Formula; Symmetry; Method; Shear modulus G [GPa]; Modulus of elasticity [GPa]
tetragonal Ag2Cu2O3; I4_1/amd; r²SCAN+rVV10; 17.1; 49.1
cubic Pd3AgH4; Fm-3m; r2SCAN; 20; 57
rhombohedral La2Th3; R-3m; r²SCAN+rVV10; 28.7; 70
tetragonal FeRu4Al3; P4/mmm; r2SCAN; 121; 308
corundum-type Mg4Ta2O9; -; r2SCAN; 86; 219
monoclinic AgCo(SeO3)2; P2_1/c; r²SCAN+U; 37; 95
CuCd3(O2)4; P-1; r²SCAN+U; 28; 78
Ca5MnBi2N2; P4/mmm; r²SCAN+rVV10; 51.9; 122
tetragonal K2CoN; I4/mcm; r2SCAN; 14; 36
cubic LiPdH3; Pm-3m; r2SCAN; 41; 108
tetragonal Ca3ScPS3; P4/mmm; r2SCAN; 50; 120
rhombohedral Hf3W2Tc4Zn; R3m; r2SCAN; 54; 148
BaHg3Sc2Ru2O12; Pn-3; r²SCAN+rVV10; 71; 189
MoC; Amm2; r2SCAN; 252.3; 616
orthorhombic BeSi2O5; Aem2; r²SCAN+rVV10; 49; 120
trigonal AlSi3C3N; P3m1; r2SCAN; 178; 421
cubic V4Ni2C; Fd-3m; r2SCAN; 120; 305
tetragonal LiIr2B; P4/mmm; r2SCAN; 94; 243
trigonal Pd6S; P-31c; r2SCAN; 32; 89
orthorhombic barium cuprate (BaCuO2); Cmcm; r²SCAN+U; 27; 72
cubic Ti3VFe2C; Fd-3m; r2SCAN; 94; 234
monoclinic Os2Si; C2/m; r2SCAN; 180; 458
orthorhombic Fe3CoAl4; Cmmm; r2SCAN; 97; 239
cubic TaW; Fd-3m; r2SCAN; 75; 206